Simulation summary

According to BEEF-vdW, a neutral Cu-on-Sb antisite (site 1 of 2) in Pd12CuSb3 in P4/mmm (32-atom cell) has a DOS near EF (about ±0.4 eV) of 0.749 states/eV per atom.
According to AM05, Cd substituting for Au (site 3 of 4) in Au4In3Sb3 in P3m1 (25% Cd) has a DOS near EF (about ±0.4 eV) of 0.425 states/eV per atom.
According to r²SCAN, orthorhombic Ga2AlN2As in Imm2 has a DOS near EF (about ±0.4 eV) of 0.079 states/eV per atom.
At the HSE level, a neutral Pd monovacancy in monoclinic Ta2PdSe6 in C2/m (45-atom cell) shows a DOS near EF (about ±0.4 eV) of 0.188 states/eV per atom.
According to BEEF-vdW, Ta substituting for Ni in L12 PtNi3 in Pm-3m (1 in 24) has a DOS near EF (about ±0.4 eV) of 1.454 states/eV per atom, a spin polarization P close to the Fermi level of -47.90 %, a total magnetic moment per cell of 14.9 μB and a largest local spin magnetic moment μ_spin of 0.692 μB.
At the HSE level, Pb at the Cu position in cubic Pt7Cu in Fm-3m (1 in 4) shows a DOS near EF (about ±0.4 eV) of 0.850 states/eV per atom.
According to GGA-PBEsol, a neutral La monovacancy in B2 LaIn (32-atom cell) has a DOS near EF (about ±0.4 eV) of 0.799 states/eV per atom.
According to r²SCAN, rhombohedral Ti2Mo2C3 in R-3m has a DOS near EF (about ±0.4 eV) of 0.315 states/eV per atom.